Compound, Symmetry, System, Method, Remark, Result
RuCoNiAl3, P4mm, -1% biaxial strain in the (110) plane, rMS-RPBEl, -, volume 12.1 Å³ per atom
Co₃NiCu₂Sn₂ intermetallic, "Fmmm, no. 69", -, DFT (PBEsol), -, alloy formation enthalpy from the P4/mmm parent compounds Ni₂CuSn and Co₂CuSn -4.416 meV/atom; Poisson's ratio (Voigt–Reuss–Hill average) 0.320; polycrystalline longitudinal sound velocity 5.317 km/s; shear sound speed (polycrystalline) 2.736 km/s; θ_D from the mean sound velocity 391.4 K
Co₄HfTaSi₄ (cobalt hafnium tantalum silicide), "Cmmm, no. 65", -, DFT (r2SCAN), -, volume 12.7 Å³ per atom
chalcopyrite CuBSe2, I-42d, -, hybrid DFT (HSE06), -, calculated E_gap 2.39 eV
C2BiO3, C2/m, -, rVV10, -, bulk modulus 45 GPa
TaCo₃ intermetallic, "Fmmm, no. 69", -, PBEsol+DMFT, -, largest screened d-shell local moment in the paramagnetic phase 0.446 Bohr magnetons; largest instantaneous d-shell moment m_inst 1.491 Bohr magnetons; quasiparticle mass renormalization 1.688
As1 C2 Sb1 Zr4, "P-6m2, no. 187", -, DFT (PBEsol), without LO-TO splitting, top zone-centre optical mode 538 cm⁻¹
Br3 Cl1 Hg1 Na2, "Amm2, no. 38", -, DFT (PBEsol), doubtful, m_h* (harmonic average over directions) 1.411 m_e
Li₄BaSb₂ (lithium barium antimonide), "R-3m, no. 166", -, PET-OMAD-S (machine-learned potential), -, bulk modulus 31 GPa
ordered Sr₂SeBr₀.₅Cl₁.₅, "Cm, no. 8", -, DFT (PBEsol), -, θ_D from the mean sound velocity 176.5 K
Ta5Nb3, P4/mmm, -, vdW-DF-cx, doubtful: it includes the strain energy of another functional's geometry, formation energy from the elements 0.00 eV atom⁻¹
antiperovskite Co₃InN, -, -, DFT (r2SCAN), -, formation energy from the elements -0.02 eV atom⁻¹
Co1 Ge1 Ni1 Si1, "Pmn2₁, no. 31", -, DFT (LDA), doubtful: it includes the strain energy of another functional's geometry, formation energy from the elements -0.50 eV atom⁻¹
Mg₃Nb₂O₈ (magnesium niobium oxide), "C2/m, no. 12", uniaxial [001] strain of -4.5%, DFT (r2SCAN), -, volume 11.5 Å³ per atom
AgSn₂Te₃ (silver tin telluride), "Immm, no. 71", uniaxial [010] strain of +3%, DFT (r2SCAN), -, a 4.338 Å; lattice parameter b 6.341 Å; lattice parameter c 12.97 Å; crystallographic density D_x 6.777 g/cm3; average nearest-neighbor distance 3.044 Å; shortest Ag–neighbor distance in the first coordination shell 2.997 Å
B1 Ga5 In1 Sb7, "R3m, no. 160", -, HSE12s, -, calculated E_gap 0.00 eV
As1 Mg2 N3, "Cmc2₁, no. 36", -, M08-SO, -, calculated lowest direct bandgap 6.579 eV
NaLaGeO4, P4/nmm, -, DFT (r2SCAN), -, lowest zone-centre optic mode frequency (negative when imaginary) 67.37 cm⁻¹
Rh₂Co₃Ni intermetallic, "C2/m, no. 12", uniaxial [001] strain of -1%, DFT (r2SCAN), -, calculated E_gap 0.00 eV
CaIrAg, Imma, -, vdW-DF-cx, -, N(E) within ~0.2 eV of E_F 0.807 states/eV per atom
K₂Ag₂ThS₄ (potassium silver thorium sulfide), "C2/m, no. 12", -, r2SCAN+D4+SOC, doubtful, m_h* (harmonic average over directions) 0.909 m_e
NaLaSe2, P-3m1, -, hybrid DFT (HSE06), -, calculated lowest direct bandgap 3.269 eV
ordered Si₀.₁Ge₀.₉, "I-4m2, no. 119", uniaxial [110] strain of +1.6%, r2SCAN0, -, calculated lowest direct bandgap 1.560 eV; E(ε) − E(0) 2.141 meV/atom; uniaxial tensile stress (negative in compression) 1.943 GPa
ordered Ge₀.₅Si₂.₅C, "Pmm2, no. 25", "+3.6% [100] uniaxial strain, lateral dimensions fixed", HISS, -, E(ε) − E(0) 16.81 meV/atom; uniaxial tensile stress (negative in compression) 9.885 GPa